First-principles data

compound & symmetry & functional & atomic volume [A^3/atom] \\
\hline
PdCo$_2$PtSn$_2$ & No. 156 & r²SCAN & 15.8 \\
LiSr$_2$AgP$_2$ & No. 187 & SevenNet-0 (machine-learned potential) & 23.1 \\